Simulation summary

Q: What does r2SCAN give for Fe3Rh3Pt2 in R-3m?
A: The magnetization M is 1.5 Bohr magnetons per atom.

Task: estimate the r2SCAN+rVV10 result for Zn3HfPN5 in P2_1/c.
Answer: magnetization M 0.0 Bohr magnetons per atom